{"formula": "interstitial H near the interface of HfO2 on In-terminated InAs(001)", "case": "7.1 Å into the InAs from interface 2, the lower cation-terminated (001) face of InAs against HfO2, bonded to 1 As at charge +1, bonded to 1 In at charge -1", "xc": "HSE", "remark": "one site in one model; one charge is only metastable; its depth differs with its charge; this method missed its lab check", "Et − Ev (+1/-1), a-HfO2 [eV]": 2.96, "(+1/-1) charge transition level below the CBM of amorphous HfO2 [eV]": 2.60, "E(0/-1) − EV, with EV of InAs [eV]": 0.41, "depth of the (0/-1) level below the InAs conduction band minimum [eV]": -0.16, "Et − Ev (0/-1), a-HfO2 [eV]": 2.48, "(0/-1) charge transition level below the CBM of amorphous HfO2 [eV]": 3.07}